We ran DFT (r2SCAN) on the (110) surface plane of MoGeO4 in No. 109 (4.5 Å film) and found that its calculated Eg^dir is 2.529 eV.
We ran hybrid DFT (HSE06) on Sr2Sn2Se3S in No. 8 and found that its ρ_calc is 4.862 g/cm³, its ⟨dNN⟩ is 2.818 Å, its unit-cell edge length a is 13.82 Å, its b-axis lattice constant is 6.103 Å, its lattice parameter c is 6.143 Å and its ∠(a, c) of the conventional cell is 116.0 degrees.
When BaRh2Si9 in No. 2 is calculated with DFT (LDA), the calculated HOMO-LUMO gap is 0.075 eV.
When the (10-10) surface of Mg3PdAl3Ge2 in P-62m (17.5 Å film) is calculated with DFT (LDA), the calculated bandgap is 0.0 eV.
When a neutral calcium-on-palladium antisite in CaPd2O4 in No. 88 (28-atom cell) is calculated with DFT (r2SCAN), the average outward displacement of the defect's nearest neighbors is 0.252 Å and the maximum change in position of a host atom is 0.313 Å.
We ran hybrid DFT (HSE06) on FeHgO in No. 12 and found that its calculated bandgap is 0.0 eV.
When a neutral rhodium vacancy defect (site 1 of 2) in Sc4FeRh3 in No. 139 (32-atom cell, from the pure elements) is calculated with DFT (r2SCAN), the defect formation enthalpy ΔHf is 3.2 eV.
We ran HSEsol on Ba3CaMg in No. 63 and found that its average DOS within approximately ±0.2 eV of the Fermi level is 1.155 states/eV per atom.
When MnPt2Cu5 in No. 55 is calculated with DFT (r2SCAN), the average DOS within approximately ±0.4 eV of the Fermi level is 0.296 states/eV per atom and the largest atomic spin magnetic moment is 4.074 μ_B.
We ran hybrid DFT (HSE06) on Ca substituting for Hg in HgTe in P3221 (8.33% Ca) and found that its calculated largest energy gap near the Fermi level is 1.218 eV and its calculated HOMO-LUMO gap is 1.218 eV. Experiment gives undoped HgTe (zincblende, F-43m) a band gap of 0.0 eV (298 K, zero-gap, direct).
We ran DFT (r2SCAN) on Al substituting for V in alpha-Sr2VO4 in I4/mmm (1 in 5) and found that its unit-cell edge length a is 3.795 Å, its lattice parameter c is 12.60 Å, its mean distance between the dopant and its 6 nearest neighbours is 1.926 Å and its change in average atomic volume is -0.756 %.
We ran DFT-PBEsol on a neutral zinc vacancy defect in MgZn2S3 in No. 36 (48-atom cell, from the pure elements) (remark: doubtful) and found that its defect formation enthalpy ΔHf is 4.5 eV.
We ran optB88-vdW on Sn substituting for Ge in Ni5GeSi in P4/mmm (1 in 4) (remark: doubtful: it includes the strain energy of another functional's geometry) and found that its ΔE_sub is 0.7 eV.
When a zinc substitutional on copper in YCu6O8Cl in No. 225 (1 in 12) is calculated with DFT (LDA), the average DOS within approximately ±0.4 eV of the Fermi level is 0.416 states/eV per atom.
We ran hybrid DFT (HSE06) on the (100) surface plane of BaMg2Si2 in No. 139 (13.8 Å film) and found that its calculated bandgap is 0.0 eV.
We ran DFT (LDA) on Ba2Ir3O8 in No. 12 and found that its average DOS within approximately ±0.4 eV of the Fermi level is 0.466 states/eV per atom.
We ran optPBE-vdW on a slab model of the (10-10) surface of YPt2Sn (about 12 Å thick, with Au for the outermost Pt) and found that its WF is 4.0 eV.
We ran DFT (LDA) on a neutral niobium vacancy defect (site 2 of 2) in TaNbP2 in No. 7 (32-atom cell, from the pure elements) (remark: doubtful: it includes the strain energy of another functional's geometry) and found that its defect formation enthalpy ΔHf is 4.9 eV.
When the (010) surface of PdCu4 in C2/m (7.3 Å film) is calculated with PET-OMat-S (machine-learned potential), the surface energy γ is 1.6 J m⁻².
We ran hybrid DFT (HSE06) on the (010) surface plane of AuSbS2 in No. 2 (11.6 Å film) and found that its calculated Eg^dir is 1.638 eV.
When an antimony substitutional on platinum in CaF2-type platinum dialuminide (1 in 16) is calculated with r2SCAN+SOC, the ΔE_sub is 2.4 eV.
When the (10-11) surface plane of sodium manganese trichloride in No. 148 (10.8 Å film) is calculated with HSE12s, the VBM depth below vacuum is 7.3 eV.
We ran r2SCAN+SOC on the (010) surface plane of Ta2NbP in No. 63 (9.6 Å film) and found that its average DOS within approximately ±0.2 eV of the Fermi level is 0.728 states/eV per atom.
We ran MACE-MPA-0+D3(BJ) (machine-learned potential) on ThOHCl in No. 166 and found that its polycrystalline shear modulus in the Voigt-Reuss-Hill approximation is 32.58 GPa, its VRH Young's modulus is 83.22 GPa, its C11 is 165.1 GPa, its C12 is 57.18 GPa, its C13 is 8.87 GPa and its C33 is 107.7 GPa.
When the (100) surface of SrIrCoSi2 in I-4m2 (8.0 Å film) is calculated with OFR2, the average DOS within approximately ±0.2 eV of the Fermi level is 0.489 states/eV per atom.
When the (010) surface plane of LaPd8In2 in No. 2 (6.2 Å film) is calculated with DFT (r2SCAN), the surface energy γ is 1.3 J m⁻².
When a neutral gallium-on-arsenic antisite in In3GaP3As in No. 38 (32-atom cell) is calculated with DFT-PBEsol (remark: doubtful: the moment doesn't fit the electron count, so bands are partly filled on this k-mesh), the calculated HOMO-LUMO gap is 0.000 eV.
We ran DFT-PBEsol on a cadmium substitutional on indium in Hf3InN2 in No. 194 (1 in 6) and found that its average DOS within approximately ±0.4 eV of the Fermi level is 0.464 states/eV per atom.
We ran DFT-PBEsol on a slab model of the (100) surface of FeCo4Ge (about 15 Å thick (on the ordered crystal's own axes), with Ni for the outermost Co) and found that its average DOS within approximately ±0.2 eV of the Fermi level is 1.087 states/eV per atom, its spin polarisation in the vicinity of the Fermi level is -52.34 % and its largest atomic spin magnetic moment is 2.517 μ_B.
When ThPo2Br2 in No. 12 is calculated with HSEsol, the average DOS within approximately ±0.2 eV of the Fermi level is 0.168 states/eV per atom.
We ran DFT-PBEsol on the (10-10) surface plane of Ru4Pt in No. 194 (7.0 Å film) and found that its surface energy γ is 3.0 J m⁻².
We ran DFT-PBEsol on Mg2La2ZnCdIn2 in No. 115 and found that its mean atomic volume is 24 A^3/atom.